Crystal  System  Method  Remark  Peak sliding shear stress from the AbC AcB stacking configuration [MPa]
antiparallel bilayer of CdI2-type ZnBr2 on ZrS2 sliding from AbC AcB to AbC BaC stacking  registry given bottom first, anions in caps, strained to a shared lattice constant a  r2SCAN+rVV10  not checked against measurements; the shear stress is rough  297